Calculated properties

Calculations on ordered AgCl$_{0.5}$Br$_{0.5}$ (I$\bar{4}$2d) with PET-OMAD-S (machine-learned potential) yield a bulk modulus B$_0$ of 38 GPa.

Calculations on ZnCuAuHf (F$\bar{4}$3m) with PBEsol yield a bulk modulus B$_0$ of 153 GPa.

With PET-MAD-S 1.6 (machine-learned potential), we obtain for Al6P5Sb (P3m1) a bulk modulus B$_0$ of 74 GPa.

With MACE-MPA-0 (machine-learned potential), we obtain for Y2Mo2Ge2C (C2/m) a bulk modulus B$_0$ of 106 GPa.